Calculated properties

crystal	symmetry	case	functional	calculated band gap [eV]
monoclinic Au5 Cr1	#12	uniaxial ε_[001] = +2%, ε_⊥ = 0	GGA-PBEsol	0.00
rhombohedral Pb4 Sn3 Te7	#160	-2.4% (0001) biaxial strain	HSE06 hybrid DFT	0.22